Simulation summary

SmPaSe4 in C2/m by r2SCAN+rVV10 (remark: 4f levels left out) -> formation energy per atom including spin-orbit coupling -1.766 eV/atom
Ca₃Pt₂Si₄ in C2/m by r2SCAN meta-GGA -> V_zz(Pt) -29.5 ×10²¹ V/m², (V_xx − V_yy)/V_zz at the Pt site 0.70
Ti2Pd3Al in P2/m by r2SCAN meta-GGA -> bulk resistivity times mean free path along the axis where the product is largest 36.2 ×10⁻¹⁶ Ω m², spin polarisation of the current -17 %
CuIn₂AsS₂ in I-4m2 by r2SCAN meta-GGA -> vibrational free energy at 200 K 4 meV atom⁻¹
I4₁md NbP(001) on a P-42₁m BaTe₃(100) substrate by r2SCAN+rVV10 (remark: this method failed a lab check: work of separation) -> work per unit area to separate the interface into two free surfaces 1.69 J/m²
Rb₂KF₆ in Amm2 by r2SCAN meta-GGA -> ΔE_hull 44 meV atom⁻¹, E_coh 2.84 eV/atom, theoretical density 3.02 g/cm3
InNbO₄ in C2/m, nickel substituting for niobium, at the chemical potential limit most favorable to the defect by r2SCAN with HSE06 band edges (remark: further charges may be stable) -> formation energy E_f of the defect with charge +3 for a Fermi level at the top of the valence band 1.23 eV, formation energy E_f of the defect with charge +2 for a Fermi level at the top of the valence band 1.59 eV, formation energy E_f of the defect with charge +1 for a Fermi level at the top of the valence band 2.73 eV, formation energy E_f of the defect with charge 0 for a Fermi level at the top of the valence band 4.63 eV, formation energy E_f of the defect with charge -1 for a Fermi level at the top of the valence band 6.44 eV, formation energy E_f of the defect with charge -2 for a Fermi level at the top of the valence band 8.57 eV
Sr₂Ag₂IrO₆ in C2/m by r2SCAN + spin-orbit coupling -> Ir orbital moment for magnetization along [304] -0.024 μB, Ir orbital moment for magnetization along [3 0 −2] -0.011 μB
SrLaO₂(O₂) in Cm by r2SCAN meta-GGA -> S_vib(50 K) 13.2 J/(mol K)
Sr₄Mn₂O₇ in P2₁/c by r2SCAN meta-GGA -> Neel temperature 137 K, mean-field transition temperature T_MF 348 K, Θ_CW -128 K, bandwidth of spin-wave excitations 52 meV, lowest magnon propagation speed 0.39 km/s
Ti₃NbCo in C2/m by r2SCAN + spin-orbit coupling -> Co orbital moment for magnetization along [1 0 0.42] 0.044 μB
sodium electro-sodalite (Na₄Al₃Si₃O₁₂) by r2SCAN meta-GGA -> net spin moment 0.00 Bohr magnetons per atom